{"compound": "YNi12B6", "space_group": "#166", "method": "r²SCAN", "elastic stiffness constant C11 [GPa]": 355, "elastic stiffness constant C12 [GPa]": 151, "elastic stiffness constant C13 [GPa]": 139, "elastic stiffness constant C33 [GPa]": 357, "elastic stiffness constant C44 [GPa]": 112, "elastic stiffness constant C14 [GPa]": -22.1}
{"compound": "Ba2InF8", "space_group": "P-1", "method": "r²SCAN", "saturation magnetization [T]": 0.067}
{"compound": "Y5Al3", "space_group": "#140", "method": "r²SCAN", "bare plasma frequency ωpl [eV]": 1.89, "root-mean-square Fermi velocity [×10⁵ m/s]": 2.35, "figure of merit ρ0λ [×10⁻¹⁶ Ω m²]": 35.2, "smallest intraband plasma frequency [eV]": 1.43, "maximum plasma energy ħω_p [eV]": 2.09, "resistivity scaling figure of merit ρλ for the best axis [×10⁻¹⁶ Ω m²]": 29.3}
{"compound": "PdPt2Ge4", "space_group": "#12", "method": "r²SCAN", "4d-projected local density of states at the Fermi level per eV per palladium atom": 0.19, "5d-projected local density of states at the Fermi level per eV per platinum atom": 0.20, "4s-projected local density of states at the Fermi level per eV per germanium atom": 0.061, "4p-projected local density of states at the Fermi level per eV per germanium atom": 0.29}
{"compound": "SrV(PO4)2", "space_group": "#12", "method": "r2SCAN+U shifted to the HSE06 gap", "direct absorption edge (α = 1 μm⁻¹) [eV]": 3.90, "calculated absorption onset relative to the band gap [eV]": 0.76, "direct absorption edge (α = 10 μm⁻¹) [eV]": 4.10, "α at 589 nm (direct transitions only) [per μm]": 0.00, "ideal solar conversion efficiency of a 0.5 micron thick PV cell without phonon-assisted absorption [%]": 0.8}
{"compound": "Pd4AlGe", "space_group": "Pmc21", "method": "r²SCAN", "ΔHf [eV/atom]": -0.67}
{"compound": "Cs4Ca3InBr12", "space_group": "#229", "method": "r2SCAN+rVV10", "ΔHf [eV/atom]": -2.01}
{"compound": "RbHg5Br11", "space_group": "#12", "method": "HSE", "calculated E_gap [eV]": 3.20}
{"compound": "CaMgGa2", "space_group": "#62", "method": "r²SCAN", "lightness (L*)": 77, "color coordinate a*": 4, "CIE 1976 b* coordinate": -2, "chroma in the CIE L*a*b* colour space": 4}
{"compound": "Ca2NiZn2", "space_group": "#12", "method": "r²SCAN", "elastic stiffness constant C11 [GPa]": 59.0, "elastic stiffness constant C12 [GPa]": 33.7, "elastic stiffness constant C13 [GPa]": 28.8, "elastic stiffness constant C22 [GPa]": 66.9, "elastic stiffness constant C23 [GPa]": 41.8, "elastic stiffness constant C33 [GPa]": 82.6}
{"compound": "In2CrTiF8", "space_group": "P-1", "method": "r2SCAN+U+rVV10", "me* [m_0]": 3.90}
{"compound": "RbSnSeS2", "space_group": "P-1", "method": "r2SCAN+rVV10", "Rb 4p orbital occupancy per atom": 6.0, "rubidium 4p band centre (filled states only, valence band top at zero) [eV]": -10.45, "Sn 5s orbital occupancy per atom": 1.2, "tin 5s band centre (filled states only, valence band top at zero) [eV]": -7.92, "Sn 5p orbital occupancy per atom": 2.0, "Se 4p orbital occupancy per atom": 4.7}
{"compound": "La2CrC2", "space_group": "C2/m", "method": "r²SCAN", "largest sphere-integrated spin magnetic moment [Bohr magnetons]": 0.61}
{"compound": "YMo2Ga4", "space_group": "I4/mmm", "method": "r²SCAN", "Y 4d orbital occupancy per atom": 2.2, "centre of gravity of the occupied Y 4d states with respect to the Fermi energy [eV]": -2.85, "Mo 4d orbital occupancy per atom": 5.4, "centre of gravity of the occupied Mo 4d states with respect to the Fermi energy [eV]": -2.43, "Ga 4s orbital occupancy per atom": 1.0, "centre of gravity of the occupied Ga 4s states with respect to the Fermi energy [eV]": -7.46}
{"compound": "CoMn3O8", "space_group": "#186", "method": "r2SCAN+U", "mean Bader charge on cobalt atoms [e]": 1.70, "mean Bader charge on manganese atoms [e]": 2.00, "mean Bader charge on oxygen atoms [e]": -0.96}
{"compound": "K2PuHfO6", "space_group": "Fm-3m", "method": "r2SCAN+U", "Hf 5d orbital occupancy per atom": 1.7, "hafnium 5d band centre (filled states only, valence band top at zero) [eV]": -3.53, "O 2p orbital occupancy per atom": 4.7, "oxygen 2p band centre (filled states only, valence band top at zero) [eV]": -2.59}
{"compound": "Mn4Ta2O9", "space_group": "#9", "method": "r2SCAN+U shifted to the HSE06 gap", "long-wavelength refractive index": 2.10, "electronic dielectric constant": 4.43, "refractive index at 589 nm": 2.17, "birefringence Δn at long wavelengths": 0.038, "birefringence at a wavelength of 589 nm": 0.041, "Abbe's number": 24}
{"compound": "Hf2Pd2Ga3", "space_group": "#12", "method": "r²SCAN", "imaginary part of the interband dielectric function at 3 eV": 15, "imaginary part of the interband dielectric function at 5 eV": 9.2}
{"compound": "Ni2TeO6", "space_group": "#136", "method": "r2SCAN+U", "D(EF) [per eV per atom]": 0.17}
{"compound": "Tl2UO2Cl4", "space_group": "#12", "method": "r2SCAN+rVV10", "minimum U–O interatomic distance [Å]": 1.78, "minimum U–Cl interatomic distance [Å]": 2.67, "minimum Tl–O interatomic distance [Å]": 3.05}
{"compound": "Sr2LaF8", "space_group": "Immm", "method": "HSE", "calculated E_gap [eV]": 2.47}
{"compound": "Ba4SeCl6", "space_group": "Imm2", "method": "r2SCAN+rVV10 shifted to the HSE06 gap", "direct absorption edge (α = 1 μm⁻¹) [eV]": 3.81, "calculated absorption onset relative to the band gap [eV]": 0.15, "direct absorption edge (α = 10 μm⁻¹) [eV]": 5.16, "α at 589 nm (direct transitions only) [per μm]": 0.00, "ideal solar conversion efficiency of a 0.5 micron thick PV cell without phonon-assisted absorption [%]": 0.3}
{"compound": "C4H9Cl2N3Pt", "space_group": "C2/c", "method": "r2SCAN+rVV10", "mean Pt Bader volume [Å^3]": 22.4, "mean C Bader volume [Å^3]": 8.0, "mean N Bader volume [Å^3]": 13.6, "mean H Bader volume [Å^3]": 5.2, "mean Cl Bader volume [Å^3]": 30.0}
{"compound": "Ca2ZrMoO6", "space_group": "P21/c", "method": "r2SCAN+U", "Ca-site Vzz [×10²¹ V/m²]": -2.24, "Ca quadrupolar asymmetry parameter ηQ": 0.30, "magnitude of the Ca quadrupole coupling constant [MHz]": 2.21, "highest nuclear quadrupole resonance frequency of calcium [MHz]": 0.468, "Zr-site Vzz [×10²¹ V/m²]": -5.67, "Zr quadrupolar asymmetry parameter ηQ": 0.53}